Task: estimate the r2SCAN+U result for vacancy-ordered double perovskite caesium hexachloroplumbate(IV) (Fm-3m).
Answer: magnetization M 0.0 μB/atom

Task: estimate the r2SCAN meta-GGA result for tetragonal sodium cobalt diphosphate.
Answer: magnetization M 0.0 μB/atom

Q: What does r2SCAN meta-GGA give for Ti(HF2)F2 (C2/m)?
A: The magnetization M is 0.2 μB/atom.

Q: What does rev-vdW-DF2 give for PdICl (P2_1/c)?
A: The magnetization M is 0.0 μB/atom.